crystal & system & method & remark & Vbi at D = 0 (top electron barrier minus bottom) [V] \\
\hline
Pca2_1 Hf₀.₅Zr₀.₅O₂(111) ferroelectric capacitor with Ir(111) electrodes under short-circuit boundary conditions & 6 cation planes thick, ordered alloy, fcc Ir strained to fit the film, abrupt single-domain model, polarization counted from cubic fluorite, with 1/2 N added for each outermost cation at its top interface & PBEsol on r2SCAN+rVV10 geometries & not checked against measurements; such voltages were far off in lab checks, mostly with the wrong sign & 0.33 \\
zero-bias junction of w-Al₀.₆₇Sc₀.₃₃N(0001) with Ti-terminated TiN(111) on both sides & 8 cation planes thick, ordered alloy with zigzag chains of the rarer cation, rock-salt TiN strained to fit the film, abrupt single-domain model, with 1/3 H added for each outermost cation at its top interface & TASK on r2SCAN+rVV10 geometries & not checked against measurements; the electrode is strained by up to 5.6%; such voltages were far off in lab checks, mostly with the wrong sign & -0.14 \\
polar Pca2_1 Hf₀.₅Zr₀.₅O₂(001) slab between the Ti faces of two TiN(111) electrodes shorted together & 8 cation planes thick, ordered alloy, rock-salt TiN strained to fit the film, abrupt single-domain model, polarization counted from cubic fluorite, with 1/2 F added for each outermost cation at its top interface & RPBE on r2SCAN+rVV10 geometries & not checked against measurements; sensitive to spin; such voltages were far off in lab checks, mostly with the wrong sign & 0.08 \\